{"formula": "WIr2Zn", "sg": "Pmm2, no. 25", "xc": "r2SCAN meta-GGA", "ρ [g cm⁻³]": 18.16, "formation energy ΔEcp relative to the most competing phases [meV atom⁻¹]": 214, "energy of cohesion [eV atom⁻¹]": 6.04, "total DOS at the Fermi energy [per eV per atom]": 0.69}
{"formula": "Ba9In3O2", "sg": "P-3m1, no. 164", "xc": "r2SCAN+rVV10", "ρ [g cm⁻³]": 5.26, "formation energy ΔEcp relative to the most competing phases [meV atom⁻¹]": 33, "energy of cohesion [eV atom⁻¹]": 3.50, "total DOS at the Fermi energy [per eV per atom]": 0.92}
{"formula": "Ca26MgO27", "sg": "Fm-3m, no. 225", "xc": "r2SCAN0", "ρ [g cm⁻³]": 3.42, "formation energy ΔEcp relative to the most competing phases [meV atom⁻¹]": 16}
{"formula": "HfSe5", "sg": "Cmcm", "xc": "r2SCAN+rVV10", "ρ [g cm⁻³]": 6.10, "formation energy ΔEcp relative to the most competing phases [meV atom⁻¹]": 29, "energy of cohesion [eV atom⁻¹]": 4.12, "total DOS at the Fermi energy [per eV per atom]": 0.00}
{"formula": "Ti2MoB2", "sg": "P4/mbm, no. 127", "xc": "r2SCAN meta-GGA", "ρ [g cm⁻³]": 6.18, "formation energy ΔEcp relative to the most competing phases [meV atom⁻¹]": 20, "energy of cohesion [eV atom⁻¹]": 6.18, "total DOS at the Fermi energy [per eV per atom]": 0.47}
{"formula": "La3Ag3Bi4", "sg": "I-43d, no. 220", "xc": "r2SCAN meta-GGA", "ρ [g cm⁻³]": 9.26, "formation energy ΔEcp relative to the most competing phases [meV atom⁻¹]": 45, "energy of cohesion [eV atom⁻¹]": 3.71}
{"formula": "Ag4TiS4", "sg": "I-42m, no. 121", "xc": "r2SCAN+rVV10", "ρ [g cm⁻³]": 5.52, "formation energy ΔEcp relative to the most competing phases [meV atom⁻¹]": 16, "energy of cohesion [eV atom⁻¹]": 3.88}
{"formula": "NiCdBi", "sg": "F-43m", "xc": "r2SCAN+rVV10", "ρ [g cm⁻³]": 10.21, "formation energy ΔEcp relative to the most competing phases [meV atom⁻¹]": 43, "energy of cohesion [eV atom⁻¹]": 2.90, "total DOS at the Fermi energy [per eV per atom]": 0.37}